DFT results

titanium disilicide [#70], stacking fault on the (001) plane, shift vector 1/4[110], axes chosen so that b is shortest, a intermediate and c longest | r2SCAN (remark: rough) | dilatation normal to the fault plane: 0.08 Å